DFT results

formula  system  method  remark  result
InAlP2 (P-4m2) with Cd on 6.25% of the Al sites (6.8×10²⁰ cm⁻³)  ordered alloy, periodic array of neutral dopants, at the undoped r2SCAN lattice, no spin-orbit coupling  LAK on r2SCAN geometries  not checked against measurements  Fermi energy measured down from the top of the valence band in the dopant-free host with as many holes and a uniform neutralizing background 0.199 eV
F-43m SiGe with [Zn_Ge] = 1.5×10²¹ cm⁻³ (6.25% of Ge sites)  ordered-alloy model without spin-orbit coupling, periodic arrangement of neutral dopant atoms, undoped bulk r2SCAN cell dimensions  TASK on r2SCAN geometries  not checked against measurements  energy of the VBM above the Fermi level for the undoped host at the same hole concentration, assuming rigid bands 0.744 eV; rigid-band density of states at the Fermi level of the undoped host at the same hole concentration 7e+21 per eV per cm³
F-43m AlSb with [Cd_Al] = 1.1×10²¹ cm⁻³ (6.25% of Al sites)  neutral dopants in a periodic supercell, lattice constants fixed at the undoped r2SCAN+rVV10 values, without SOC  TASK on r2SCAN geometries  not checked against measurements  EV − EF 0.242 eV; depth of EF below the CB edge 2.234 eV
F-43m GaAs with [Hg_Ga] = 1.4×10²¹ cm⁻³ (6.25% of Ga sites)  periodically repeated neutral dopants, lattice constants fixed at the undoped r2SCAN values, no SOC  LAK on r2SCAN geometries  not checked against measurements  energy of the VBM above the Fermi level for the undoped host at the same hole concentration, assuming rigid bands 0.342 eV; rigid-band density of states at the Fermi level of the undoped host at the same hole concentration 6.5e+21 per eV per cm³
Cd-doped AlP (F-43m, 7.6×10²⁰ cm⁻³, 3.12% of Al sites substituted)  periodically repeated neutral dopants, lattice constants fixed at the undoped r2SCAN values, no SOC  HSE06 on r2SCAN geometries  not checked against measurements  Fermi energy measured down from the top of the valence band in the dopant-free host with as many holes and a uniform neutralizing background 0.139 eV
C-doped BP (F-43m, 6.7×10²⁰ cm⁻³, 1.56% of P sites substituted)  periodically repeated neutral dopants, lattice constants fixed at the undoped r2SCAN values, no SOC  LAK on r2SCAN geometries  not checked against measurements  Fermi energy measured down from the top of the valence band in the dopant-free host with as many holes and a uniform neutralizing background 0.231 eV
Si (Fd-3m) with Zn on 1.56% of the Si sites (7.7×10²⁰ cm⁻³)  periodic array of neutral dopants, at the undoped r2SCAN lattice, no spin-orbit coupling  TASK on r2SCAN geometries  not checked against measurements  energy of the VBM above the Fermi level for the undoped host at the same hole concentration, assuming rigid bands 0.445 eV; rigid-band density of states at the Fermi level of the undoped host at the same hole concentration 5.7e+21 per eV per cm³
ZnTe (F-43m) with Cu on 6.25% of the Zn sites (1.1×10²¹ cm⁻³)  periodic array of neutral dopants, at the undoped r2SCAN+rVV10 lattice, no spin-orbit coupling  TASK on r2SCAN geometries  not checked against measurements  EV − EF 0.194 eV; depth of EF below the CB edge 2.651 eV
SiGe (F-43m) with Be on 6.25% of the Ge sites (1.5×10²¹ cm⁻³)  ordered alloy, periodic array of neutral dopants, at the undoped r2SCAN lattice, no spin-orbit coupling  LAK on r2SCAN geometries  not checked against measurements  Fermi energy measured down from the top of the valence band in the dopant-free host with as many holes and a uniform neutralizing background 0.655 eV
2H-WSe2:Zr (P63/mmc, [Zr] = 6.7×10²⁰ cm⁻³, 4.17% of W sites)  neutral dopants periodically arranged in the layered bulk, cell fixed to the undoped r2SCAN+rVV10 one, spin-orbit interaction omitted  LAK on r2SCAN+rVV10 geometries  not checked against measurements; the sampled k-points may miss some valleys  Fermi energy measured down from the top of the valence band in the dopant-free host with as many holes and a uniform neutralizing background 0.406 eV
P-4m2 Si3Ge with 7.5×10²⁰ Tl atoms/cm³ occupying 6.25% of the Ge positions  ordered-alloy model without spin-orbit coupling, periodic arrangement of neutral dopant atoms, undoped bulk r2SCAN cell dimensions  LAK on r2SCAN geometries  not checked against measurements  energy of the VBM above the Fermi level for the undoped host at the same hole concentration, assuming rigid bands 0.279 eV; rigid-band density of states at the Fermi level of the undoped host at the same hole concentration 4.5e+21 per eV per cm³
Si3Ge (P-4m2) with Zn on 6.25% of the Ge sites (7.5×10²⁰ cm⁻³)  ordered alloy, periodic array of neutral dopants, at the undoped r2SCAN lattice, no spin-orbit coupling  LAK on r2SCAN geometries  not checked against measurements  energy of the VBM above the Fermi level for the undoped host at the same hole concentration, assuming rigid bands 0.422 eV; rigid-band density of states at the Fermi level of the undoped host at the same hole concentration 6e+21 per eV per cm³
InAlP2 (P-4m2) with Mg on 6.25% of the In sites (6.8×10²⁰ cm⁻³)  ordered alloy, periodic array of neutral dopants, at the undoped r2SCAN lattice, no spin-orbit coupling  TASK on r2SCAN geometries  not checked against measurements  energy of the VBM above the Fermi level for the undoped host at the same hole concentration, assuming rigid bands 0.220 eV; rigid-band density of states at the Fermi level of the undoped host at the same hole concentration 6.5e+21 per eV per cm³
Si-doped BP (F-43m, 6.7×10²⁰ cm⁻³, 1.56% of P sites substituted)  periodically repeated neutral dopants, lattice constants fixed at the undoped r2SCAN values, no SOC  LAK on r2SCAN geometries  not checked against measurements  EV − EF 0.217 eV; depth of EF below the CB edge 1.908 eV
F-43m GaSb with [Mg_Ga] = 1.1×10²¹ cm⁻³ (6.25% of Ga sites)  neutral dopants in a periodic supercell, lattice constants fixed at the undoped r2SCAN+rVV10 values, without SOC  r2SCAN  not checked against measurements  energy of the VBM above the Fermi level for the undoped host at the same hole concentration, assuming rigid bands 0.388 eV; rigid-band density of states at the Fermi level of the undoped host at the same hole concentration 4.8e+21 per eV per cm³
P-4m2 GaAlAs2 with 6.8×10²⁰ Zn atoms/cm³ occupying 6.25% of the Al positions  ordered-alloy model without spin-orbit coupling, periodic arrangement of neutral dopant atoms, undoped bulk r2SCAN cell dimensions  r2SCAN  not checked against measurements  Fermi energy measured down from the top of the valence band in the dopant-free host with as many holes and a uniform neutralizing background 0.185 eV
GaSb (F-43m) with Zn on 1.56% of the Ga sites (2.7×10²⁰ cm⁻³)  periodic array of neutral dopants, at the undoped r2SCAN+rVV10 lattice, no spin-orbit coupling  r2SCAN  not checked against measurements  EV − EF 0.162 eV; depth of EF below the CB edge 0.661 eV
P-4m2 Si3Ge with 3.8×10²⁰ B atoms/cm³ occupying 1.04% of the Si positions  ordered-alloy host, neutral dopant superlattice, 4 Si nearest neighbors, lattice fixed at the undoped r2SCAN value, -42m site, without SOC  LAK on r2SCAN geometries  not checked against measurements; another form is close in energy, and other methods may prefer it  Fermi energy measured down from the top of the valence band in the dopant-free host with as many holes and a uniform neutralizing background 0.182 eV
Mg-doped SiGe (F-43m, 7.3×10²⁰ cm⁻³, 3.12% of Si sites substituted)  ordered-alloy model without spin-orbit coupling, periodic arrangement of neutral dopant atoms, undoped bulk r2SCAN cell dimensions  r2SCAN  not checked against measurements  Fermi energy measured down from the top of the valence band in the dopant-free host with as many holes and a uniform neutralizing background 0.447 eV
F-43m GaP with [Mg_Ga] = 1.5×10²¹ cm⁻³ (6.25% of Ga sites)  periodically repeated neutral dopants, lattice constants fixed at the undoped r2SCAN values, no SOC  r2SCAN  not checked against measurements  EV − EF 0.292 eV; depth of EF below the CB edge 2.152 eV
P-4m2 GaAlAs2 with 6.8×10²⁰ Be atoms/cm³ occupying 6.25% of the Ga positions  ordered-alloy model without spin-orbit coupling, periodic arrangement of neutral dopant atoms, undoped bulk r2SCAN cell dimensions  TASK on r2SCAN geometries  not checked against measurements  energy of the VBM above the Fermi level for the undoped host at the same hole concentration, assuming rigid bands 0.192 eV; rigid-band density of states at the Fermi level of the undoped host at the same hole concentration 5.7e+21 per eV per cm³
V-doped SiGe (F-43m, 3.7×10²⁰ cm⁻³, 1.56% of Ge sites substituted)  ordered-alloy model without spin-orbit coupling, periodic arrangement of neutral dopant atoms, undoped bulk r2SCAN cell dimensions  LAK on r2SCAN geometries  not checked against measurements  energy of the VBM above the Fermi level for the undoped host at the same hole concentration, assuming rigid bands 0.187 eV; rigid-band density of states at the Fermi level of the undoped host at the same hole concentration 3.1e+21 per eV per cm³
N_S-doped HfS2 (P-3m1) at 2.08% site fraction, 6.2×10²⁰ N/cm³  neutral dopants periodically arranged in the layered bulk, cell fixed to the undoped r2SCAN+rVV10 one, spin-orbit interaction omitted  TASK on r2SCAN+rVV10 geometries  not checked against measurements  Fermi energy measured down from the top of the valence band in the dopant-free host with as many holes and a uniform neutralizing background 0.113 eV
P-4m2 InAlP2 with 6.8×10²⁰ Cd atoms/cm³ occupying 6.25% of the In positions  ordered-alloy model without spin-orbit coupling, periodic arrangement of neutral dopant atoms, undoped bulk r2SCAN cell dimensions  HSE06 on r2SCAN geometries  not checked against measurements  Fermi energy measured down from the top of the valence band in the dopant-free host with as many holes and a uniform neutralizing background 0.233 eV
Ge-doped AlAs (F-43m, 6.8×10²⁰ cm⁻³, 3.12% of As sites substituted)  periodically repeated neutral dopants, lattice constants fixed at the undoped r2SCAN values, no SOC  r2SCAN  not checked against measurements  energy of the VBM above the Fermi level for the undoped host at the same hole concentration, assuming rigid bands 0.144 eV; rigid-band density of states at the Fermi level of the undoped host at the same hole concentration 7e+21 per eV per cm³
SiGe (F-43m) with Zn on 3.12% of the Ge sites (7.3×10²⁰ cm⁻³)  ordered alloy, periodic array of neutral dopants, at the undoped r2SCAN lattice, no spin-orbit coupling  r2SCAN  not checked against measurements  energy of the VBM above the Fermi level for the undoped host at the same hole concentration, assuming rigid bands 0.451 eV; rigid-band density of states at the Fermi level of the undoped host at the same hole concentration 5.5e+21 per eV per cm³
F-43m AlSb with [Mg_Al] = 1.1×10²¹ cm⁻³ (6.25% of Al sites)  neutral dopants in a periodic supercell, lattice constants fixed at the undoped r2SCAN+rVV10 values, without SOC  TASK on r2SCAN geometries  not checked against measurements  Fermi energy measured down from the top of the valence band in the dopant-free host with as many holes and a uniform neutralizing background 0.283 eV
2H-WS2:V (P63/mmc, [V] = 5.7×10²⁰ cm⁻³, 3.12% of W sites)  neutral dopants periodically arranged in the layered bulk, cell fixed to the undoped r2SCAN+rVV10 one, spin-orbit interaction omitted  r2SCAN on r2SCAN+rVV10 geometries  not checked against measurements  energy of the VBM above the Fermi level for the undoped host at the same hole concentration, assuming rigid bands 0.357 eV; rigid-band density of states at the Fermi level of the undoped host at the same hole concentration 2.6e+21 per eV per cm³
F-43m BAs with [Be_B] = 2.3×10²¹ cm⁻³ (6.25% of B sites)  periodically repeated neutral dopants, lattice constants fixed at the undoped r2SCAN values, no SOC  HSE06 on r2SCAN geometries  not checked against measurements; the Fermi level is uncertain  EV − EF 0.570 eV; depth of EF below the CB edge 2.241 eV
InAs (F-43m) with Ca on 3.12% of the In sites (5.6×10²⁰ cm⁻³)  periodic array of neutral dopants, at the undoped r2SCAN+rVV10 lattice, no spin-orbit coupling  r2SCAN  not checked against measurements  energy of the VBM above the Fermi level for the undoped host at the same hole concentration, assuming rigid bands 0.182 eV; rigid-band density of states at the Fermi level of the undoped host at the same hole concentration 4.7e+21 per eV per cm³
F-43m GaAs with [Sn_As] = 1.4×10²¹ cm⁻³ (6.25% of As sites)  periodically repeated neutral dopants, lattice constants fixed at the undoped r2SCAN values, no SOC  r2SCAN  not checked against measurements  Fermi energy measured down from the top of the valence band in the dopant-free host with as many holes and a uniform neutralizing background 0.346 eV
P-4m2 InAlP2 with 6.8×10²⁰ Be atoms/cm³ occupying 6.25% of the Al positions  ordered-alloy model without spin-orbit coupling, periodic arrangement of neutral dopant atoms, undoped bulk r2SCAN cell dimensions  LAK on r2SCAN geometries  not checked against measurements  energy of the VBM above the Fermi level for the undoped host at the same hole concentration, assuming rigid bands 0.201 eV; rigid-band density of states at the Fermi level of the undoped host at the same hole concentration 7e+21 per eV per cm³